crystal; symmetry; case; functional; Bader charge of Cd (ground state) [e]; change in the Bader charge of Cd (from the perfect crystal) [e]
zinc-blende CdTe; F-43m; Na on Cd's site next to a vacancy of Te, charge +1, atom: Cd with 3 Te at 2.76 Å, 3.6 Å from the defect; r²SCAN; 0.56; -0.05